Computed values

## β-Si3N4 (P63/m), Mg_Si–H_i pair, charge -1, atom: N with 1 H at 1.05 Å, 2 Si at 1.74 Å and 1 Mg at 2.03 Å, 1.0 Å from the defect
PBEsol ΔSCF on r2SCAN geometries results
remark: such values missed their lab check
N 1s BE shift referenced to the same crystallographic site in the pristine host: 0.06 eV
N 1s binding energy minus its site-averaged value in the defect-free lattice: -0.23 eV

## hcp Zn (P63/mmc)
r2SCAN meta-GGA results
unit-cell edge length a: 2.6079 Å
c-axis lattice parameter: 4.9065 Å
lab value: a = 2.66, c = 4.94 Å (hexagonal)

## the reaction CHCHCH* → C2H2* + CH* on Al-terminated θ-CuAl2(001)
r2SCAN+rVV10//rev-vdW-DF2 results
remark: not checked against measurements
reaction energy for separately adsorbed reactants and products: -0.09 eV

## RuSi (Pm-3m), Si_Ru
PBEsol + defect scattering theory results
remark: not checked against measurements; may not be converged with the cell's size
residual resistivity per atomic percent in the dilute limit: 6.14 μΩ cm per at.%

## interstitial H near the interface of nitrided SiO2 on the polar faces of 4H-SiC, 1.1 Å into the amorphous SiO2 from interface 1, the Si face, (0001), of 4H-SiC against nitrided SiO2, bonded to 1 C at charge +2, bonded to 1 Si at charge -1
r2SCAN meta-GGA results
remark: one site in one model; the same calculation in HSE06 missed its lab check
E(+1/0) − EV in terms of the 4H-SiC valence band edge: 1.37 eV
E(0/-1) − EV in terms of the 4H-SiC valence band edge: 1.69 eV

## ZrSi (Cmcm), jump of one host Si atom into a neighboring Si vacancy, 3.76 Å jump with fractional vector 0, 0, -1
r2SCAN meta-GGA results
remark: not checked against measurements
forward hop barrier: 4.70 eV

## bare (100) face of TiN, reaction Et2S → C2H5S* + C2H5* (Et2S = diethyl sulfide), 1.16 nm² cell, gas at 10 Pa
transition-state theory on rev-vdW-DF2//r2SCAN+rVV10 results
remark: this method missed its lab check on sticking probabilities
Arrhenius activation energy of the reaction from the adsorbed state at 250 °C: 1.10 eV
decadic logarithm of the rate coefficient in s⁻¹ for reaction out of the adsorbed state at 250 °C: 3.7
lg(k_rev/s⁻¹), T = 250 °C: -0.1
log10 of the gross forward rate per site in s⁻¹ at 250 °C, not corrected for the reverse reaction: -0.5

## BCl3 on a suspended single layer of WSe2, coverage 0.66 per nm², intact
RPBE-D3//r2SCAN+rVV10 results
remark: not checked against measurements
adsorption energy (negative if bound): -0.41 eV

## Mo_4/ML-MoS2 (ML = monolayer), lowest form found, unreacted with the surface
HSE06+D3(BJ)//r2SCAN+rVV10 results
remark: the same calculation in r2SCAN+rVV10 missed its lab check; rests on an intact structure that is metastable against reacting with the surface
Eb/n relative to isolated adatoms (positive = attractive): 1.46 eV
energy released per atom on forming the adsorbed cluster from free gas-phase atoms (positive if exothermic): 2.93 eV
ΔE of fission into supported clusters of size 2 and 2: 3.03 eV

## Ru(cyclo[C(C(CH3)2)CHCHC(CH3)CHCH])(chd) adsorbed on Ru(10-11), chd: 1,3-cyclohexadiene
optB88-vdW//rev-vdW-DF2 results
remark: the same calculation in rev-vdW-DF2 missed its lab check
ΔEf (vs. Ru(s), CH4(g), H2(g)): 11.70 eV

## *CH3O → *CH3 + *O on the Al/Co-terminated CoAl(110) facet
r2SCAN+rVV10//rev-vdW-DF2 results
remark: the same calculation in rev-vdW-DF2 missed its lab check; the slab's lower magnetic state isn't used
forward barrier Ea,fwd, referenced to the adsorbed reactant: 1.59 eV

## AsH3 adsorbed on non-crystalline SiO2 after drying, with strained, exposed Si atoms and 1.4 free OH per square nanometre, coverage 0.69 per nm², intact
r2SCAN+rVV10 results
remark: one small patch, and a learned potential made the glass; the surface is metastable, as it has a lower form
deformation energy of the substrate: 0.62 eV
ΔE_def of the adsorbate: 0.12 eV
interaction energy (E_int) of the distorted fragments, adsorbate and surface: -1.13 eV
nonlocal correlation contribution to the adsorption energy (dispersion): -0.15 eV
adsorption-induced change in zero-point energy: 0.07 eV
maximum harmonic frequency of the adsorbate: 2302 cm^-1